compound & theory & Hf–Cl distance in the transition state, breaking bond [Å] & TS imaginary mode frequency with a frozen slab (absolute value) [cm-1] & net Bader charge on the adsorbate in the activated complex [e] & zero-point energy correction to the forward activation energy [eV] \\
\hline
reaction Hf(NH3)CpCl3* → Hf(NH3)CpCl2* + Cl* on Hf/N-terminated HfN(100) & rev-vdW-DF2 & 3.70 & 49 & -1.66 & -0.04 \\